Computed values

PBEsol predicts that PbSi<sub>4</sub>O<sub>9</sub> (space group P-6c2, hexagonal) has a heat of formation of -2.6 eV per atom. PBEsol predicts that Ca<sub>4</sub>Fe<sub>4</sub>P<sub>4</sub>CN<sub>3</sub> (space group I4mm, tetragonal) has a heat of formation of -0.9 eV per atom. PBEsol predicts that V<sub>3</sub>MoAl<sub>2</sub>C<sub>2</sub> (space group P3m1, trigonal) has a heat of formation of -0.5 eV per atom. r2SCAN+rVV10 predicts that Y4Ni4Ga (space group C2/m) has a heat of formation of -0.5 eV per atom. PBEsol gives Zn4SnSiO8 (space group P3m1) a heat of formation of -1.6 eV per atom. HSE06 gives Al<sub>5</sub>PtNi<sub>2</sub> (space group I4/mmm, tetragonal) a heat of formation of -0.7 eV per atom. PET-MAD-S 1.6 (machine-learned potential) gives Cd<sub>3</sub>Mg<sub>4</sub>SSe<sub>6</sub> (space group Cm, monoclinic) a heat of formation of -1.2 eV per atom. SCAN gives Y<sub>2</sub>TaNbO<sub>8</sub> (space group P2, monoclinic) (remark: doubtful: it includes the strain energy of another functional's geometry) a heat of formation of -3.6 eV per atom. PET-OMat-S (machine-learned potential) gives TiNb<sub>15</sub> (space group Pm-3m, cubic) a heat of formation of 0.0 eV per atom. HSE06 predicts that V<sub>2</sub>RhCo (space group P4/mmm, tetragonal) has a heat of formation of -0.1 eV per atom. MACE-MPA-0 (machine-learned potential) gives Ta<sub>3</sub>MgN (space group Cmcm, orthorhombic) a heat of formation of -0.3 eV per atom. r²SCAN gives Zr<sub>4</sub>B<sub>2</sub>SbS (space group P-6m2, hexagonal) a heat of formation of -1.1 eV per atom.